LiBa2ReN4 in P21/m, W substituting for Re, 1 in 4
functional: SevenNet-0+D3(BJ) (machine-learned potential)
ΔE_sub: -0.37 eV

Al3Ga5As6Sb2 in Pm, neutral Al-on-Sb antisite defect (Al_Sb) (next to 1 Al and 3 Ga), 32-site supercell, all Δμ = 0 relative to the elemental phases
functional: LDA
remark: doubtful: it includes the strain energy of another functional's geometry
ΔEf: 1.73 eV

Al4In4As5Sb3 in Cm, As-site S (S_As) (site 3 of 5), on 1 of 10 sublattice sites
functional: MACE-MPA-0 (machine-learned potential)
ΔE_sub: -0.51 eV

Sc2Ge2O7 in P21/c
functional: PBEsol
calculated Eg: 4.11 eV

Cu6NiCo3 in C2
functional: HSE06
net spin moment: 0.70 μ_B/atom

FeCu2Ge3 in Cmmm
functional: r2SCAN
net spin moment: 0.32 μ_B/atom

ZrTiSi2O8 in Cm, Hf substituting for Ti, 1 in 4
functional: r2SCANh
calculated largest Eg near the Fermi energy: 4.422 eV
calculated HOMO-LUMO gap: 4.422 eV

In5Cu in I4/mcm
functional: r2SCAN+SOC
electronic density of states near the Fermi level (within about 0.4 eV): 0.347 states/eV per atom

silicon monotelluride in R-3m
functional: r2SCAN+rVV10
remark: doubtful
electronic density of states near the Fermi level (within about 0.4 eV): 0.232 states/eV per atom

GaNi2Zr2Sb in I-42d, (110)-oriented surface, d_slab = 6.3 Å
functional: PBEsol
surface formation energy: 2.02 J/m²

CoLaN3 in P-1, (100)-oriented surface, d_slab = 12.1 Å
functional: BLYP
ionisation energy: 2.41 eV

CsSrSbBr6 in P312, (11-20) surface, 15.2 Å film
functional: vdW-DF2
remark: doubtful: the cells may differ in a second way, such as a distortion that only some of them made, so their differences needn't come from the stated change
CBM depth below vacuum: 3.95 eV